First-principles data

* Si(100)-(2×1), with one Cl on each dimer atom, surface Si atom (bonded to Cl and 2 Si, and to O of the adsorbate; 1.9 Å below the adsorbate-free surface's top heavy atom) beside reacted HCOOH (inserted into a surface Si-Si bond), coverage 0.85 per nm²: r2SCAN+rVV10 (remark: other products may be lower) Si–Cl bond length 2.05 angstrom, shortest Si–Si bond length 2.33 angstrom, maximum Si–Si bond length 2.36 angstrom, interatomic distance of the Si-O bond (substrate to adsorbate) 1.65 angstrom